With r²SCAN, we obtain for Tl2UO4 [Pbam] a volume of 19 Å³/atom.